Calculations on a (110)-oriented surface of CsCl-type IrGa (#221) (6.5 Å thin film) with HSEsol yield a calculated energy gap of 0.00 eV. Calculations on the (100) surface of AgCuIn2S4 (I-4) (5.6 Å film) with HSE06 hybrid DFT yield a calculated energy gap of 1.65 eV.